DFT results

DFT-PBE predicts that B2 FeAl(110) (10.2 Å film) has a net magnetization of 0.64 μ_B/atom. DFT (LDA) predicts that the (001) surface of beta-FeB (Pnma) (8.0 Å film) has a net magnetization of 0.79 μ_B/atom. DFT-PBEsol predicts that a (0001) film of Fe3Ni2 (about 8 Å thick ({111} on the underlying cubic axes), with Mo for the outermost Fe) (remark: doubtful) has a net magnetization of 0.80 μ_B/atom. DFT-PBEsol gives Heusler FeCo2Si(110) (5.9 Å film) a net magnetization of 1.19 μ_B/atom. DFT-PBE gives WMn2B4 (#71) a net magnetization of 0.49 μ_B/atom. DFT-r2SCAN gives Ta3HfMn2Sb2 (#6) a net magnetization of 0.49 μ_B/atom. DFT (LDA) predicts that FeBC(10-10) (#186) (7.1 Å film) has a net magnetization of 0.77 μ_B/atom. DFT (LDA) gives a sheet of MnPS3 (#12) (1 layer) (remark: not the ground state) a net magnetization of 1.00 μ_B/atom. DFT-PBE predicts that Na3MnCPO7 (P21/m) has a net magnetization of 0.38 μ_B/atom. DFT-PBEsol gives a (001) film of NiCu (about 8 Å thick ({311} on the underlying cubic axes), with Ag for the outermost Cu) a net magnetization of 0.20 μ_B/atom. DFT-PBE predicts that a (001) film of Cu (about 11 Å thick, with Co for the outermost Cu) has a net magnetization of 0.61 μ_B/atom. LAK predicts that CuNi3 (#221) has a net magnetization of 0.47 μ_B/atom.